First-principles data

Task: estimate the DFT (PBEsol) result for one adsorbed Ru atom on a (111)-oriented Rh substrate compressed by 1.5% along both in-plane directions.
Answer: d(ad–Rh), shortest, most stable site 2.39 Å, height h at the preferred adsorption site, above the top atom of the clean surface 1.83 Å, net atomic charge from Bader analysis at the most stable site 0.20 e, absolute Hirshfeld spin moment of the adatom at its most stable site 1.55 Bohr magnetons and hcp versus fcc hollow energy difference, hcp minus fcc -0.045 eV